Simulation summary

| Compound | Case | Theory | Remark | Result |
|---|---|---|---|---|
| SiBr$_{4}$ adsorbed on the Si-terminated TiSi(210) surface (b < c < a) | - | optB88-vdW//rev-vdW-DF2 | the same calculation in rev-vdW-DF2 missed its lab check | adsorption energy E$_{ads}$ (negative = bound) -0.88 eV; E$_{f}$ [HBr(g)/SiH$_{4}$(g)/H$_{2}$(g) reference] -3.97 eV |
| NH$_{2}$(ads) on β-Si$_{3}$N$_{4}$(0001), surface termination 6.0 OH/nm² + 6.0 NH/nm² | coverage 0.67 × 10¹⁴ cm⁻², molecular state | ωB97M-V//r²SCAN+rVV10 | not checked against measurements; the surface is metastable, as it has a lower form | adsorption energy (negative if bound) -0.50 eV |
| NF$_{3}$ adsorption on the bare alpha-quartz SiO$_{2}$(0001) slab capped by siloxane bridges | coverage 0.70 × 10¹⁴ cm⁻², molecular state | RPBE-D3//r²SCAN+rVV10 | not checked against measurements | adsorption energy (negative if bound) -0.10 eV |
| MoO$_{2}$I* on C-precovered Mo(110), 8.9 C nm⁻² | surface cell area 1.12 nm² | optB88-vdW//rev-vdW-DF2 | the same calculation in rev-vdW-DF2 missed its lab check on clean surfaces; the surface itself rearranges; the layer rearranges into a higher form than its reference, and a lower one may exist; the layer has a lower arrangement that the search missed; may include a further rebuilding of the surface | adsorption energy E$_{ads}$ (negative = bound) -6.24 eV |
| CH3CH(CH3)CH3 adsorbed on Al-terminated Al3Ta(110) | - | r²SCAN+rVV10//rev-vdW-DF2 | the same calculation in rev-vdW-DF2 missed its lab check | adsorption energy E$_{ads}$ (negative = bound) -0.35 eV; E$_{f}$ (vs. CH$_{4}$(g), H$_{2}$(g)) 1.80 eV |
| O2 adsorbed on Cu(111) | - | rev-vdW-DF2 | this method missed its lab check | adsorption energy E$_{ads}$ (negative = bound) -0.99 eV; E$_{f}$ (vs. H$_{2}$O(g), H$_{2}$(g)) 3.86 eV |
| tricarbonyl(1,3-cyclohexadiene)ruthenium adsorbed on diamond(100)-(2×1), with one H on each dimer atom | coverage 0.99 × 10¹⁴ cm⁻², molecular state | rev-vdW-DF2//r²SCAN+rVV10 | not checked against measurements | adsorption energy (negative if bound) -0.44 eV |
| SiMe3(OMe) adsorbed on Si(100)-(2×1), with one OH and one H on each dimer, and every OH on the same side of the row | coverage 0.85 × 10¹⁴ cm⁻², molecular state | RPBE-D3//r²SCAN+rVV10 | not checked against measurements | adsorption energy (negative if bound) -0.66 eV |
| IrCp(CO)2 adsorbed on Al/Ir-terminated IrAl(110) | - | optB88-vdW//rev-vdW-DF2 | the same calculation in rev-vdW-DF2 missed its lab check | adsorption energy E$_{ads}$ (negative = bound) -2.76 eV; formation energy (reference phases: Ir(s), CH$_{4}$(g), H$_{2}$O(g), H$_{2}$(g)) 7.36 eV |
| atomic H adsorbed on 4H-SiC(000-1), with one H on each top C atom | θ = 1.02 nm⁻² | r²SCAN+rVV10 | not checked against measurements | adsorption energy (negative if bound) -0.08 eV; adsorption energy relative to ½ H$_{2}$ 2.25 eV |
| SiH$_{3}$F on the Si-terminated (111) surface of CoSi$_{2}$ | - | r²SCAN+rVV10//rev-vdW-DF2 | the same calculation in rev-vdW-DF2 missed its lab check | adsorption energy E$_{ads}$ (negative = bound) -0.26 eV; E$_{f}$ [HF(g)/SiH$_{4}$(g)/H$_{2}$(g) reference] -1.41 eV |
| SiF4 adsorbed on amorphous HfO2 with 6.7 OH per nm² | coverage 0.84 per nm², intact | r²SCAN+rVV10 | not checked against measurements; one small patch, and a learned potential made the glass | adsorption energy (negative if bound) -1.64 eV |